formula; space group; case; theory; remark; result
Y₄Ru₂Ag (101̄1) surface; #166; 8.2 Å film; PET-OMat-S (machine-learned potential); -; surface energy per unit area 0.84 J m-2
rubidium calcium fluoride (100) surface; #127; 12.5 Å film; r²SCAN+D3(BJ)-ATM; -; conduction band minimum below the vacuum level 1.16 eV
Pt₃Cu₅; #65; neutral antisite Cu on the Pt sublattice (next to 8 Cu and 4 Pt), 32-atom cell, Pt-rich; r2SCAN; -; formation enthalpy 0.23 eV
RuPt₂NiAl₄; #139; neutral antisite Ni on the Ru sublattice, 32-atom cell; LDA; -; average DOS within approximately ±0.4 eV of the Fermi level 0.384 states/eV per atom
strontium disulfide; #15; neutral S self-interstitial, 24-atom cell, Sr-rich; LDA; doubtful: it includes the strain energy of another functional's geometry; formation enthalpy 2.80 eV
La₂Pt₄SnSi₃; #115; neutral vacant Si site (5-fold site), 30-atom cell; r2SCAN; -; average DOS within approximately ±0.4 eV of the Fermi level 0.485 states/eV per atom
Hf₃Rh₂Co; #123; Ir dopant on a Rh site, 12.5% Ir; r2SCAN; doubtful; net μ_spin per cell 5.692 μB
Sc₅As₄S; #87; -; r2SCAN; -; average DOS within approximately ±0.4 eV of the Fermi level 0.237 states/eV per atom